Simulation summary

α-cristobalite SiO2(101) slab with 4.9 single Si–OH groups per square nanometer of surface, reaction O-H* + SiH2Me2 → O-SiHMe2* + H2 (first ligand exchange), cell area 1.63 nm² by r²SCAN+rVV10 → length of the new Si-O bond in the product 1.66 Å